DFT results

* cubic BaTiO3 (Pm-3m), uniaxially strained by -3.6% along [110]: TPSS (remark: doubtful) hole effective mass (harmonic mean over directions) 0.577 m₀
* trigonal ordered WSe1.5Te0.5 (P3m1), 2 GPa: rev-vdW-DF2 hole effective mass (harmonic mean over directions) 0.946 m₀
* cubic Be1 Ni1 (Pm-3m): r2SCAN V/N 8.7 Å^3/atom
* tetragonal Co6 Fe1 Pt1 (P4/mmm), -1.5% (110) biaxial strain: PBE net magnetization 1.59 μB per atom
* orthorhombic Bi1 Li1 Se1 Te1 (Pmn21): GLLB-SC CBM effective mass 0.31 m₀
* TlMgLaMoO6 (F-43m): PBE ρ 7.224 g/cm³, avg. NN distance r_NN 2.126 angstrom, unit-cell parameter a 8.013 angstrom, mean Tl-site bond distance (CN = 12) 2.834 angstrom
* hexagonal Al1 In2 O6 Sc1 (P-6m2), at the lattice parameters of ScGa2AlO6: r2SCAN (remark: doubtful) CBM effective mass 0.71 m₀
* trigonal ordered Sn0.375Ge0.375Si0.25 (P3m1): SevenNet-0 (machine-learned potential) wavenumber of the lowest-lying optical phonon at the Brillouin zone centre (negative if imaginary) 31.78 cm⁻¹
* monoclinic S2 Se2 Ta1 W1 (Pm): PBE+D3(BJ) E_f -0.84 eV per atom
* GeBi3SbTe7 (P3m1): LDA (remark: doubtful: the gap is so narrow that the bands may be inverted) hole effective mass (harmonic mean over directions) 0.076 m₀
* orthorhombic Pb1 S1 Sn1 Te1 (Pmm2): PBE wavenumber of the lowest-lying optical phonon at the Brillouin zone centre (negative if imaginary) -54.36 cm⁻¹
* rhombohedral Ca1 Fe1 O6 Y2 (R-3): MACE-MPA-0 (machine-learned potential) bulk modulus 83 GPa
* orthorhombic Ba1 Fe1 Na1 O3 (Cmce): r2SCAN net magnetization 0.00 μB per atom
* α2-Ti3Al, uniaxial strain ∥ [0001]: +1%, transverse dimensions constant: PBEsol calculated bandgap 0.00 eV; vs measured: unstrained Ti3Al (P63/mmc): band gap 0 eV (metallic, no gap)
* Na4BN2Cl (P4/mmm), on the lattice of Ag4BN2Cl: PBEsol (remark: doubtful) hole effective mass (harmonic mean over directions) 2.516 m₀
* monoclinic Cl4 Zr1 (P2/c), uniaxially strained by -3% along [010]: LDA (remark: doubtful) CBM effective mass 3.11 m₀